DFT results

With DFT-PBE, we obtain for GaInTe$_2$ in I4/mcm (at 4 GPa, started as I4/mcm) an enthalpy relative to the I222 phase of -43.11 meV per atom.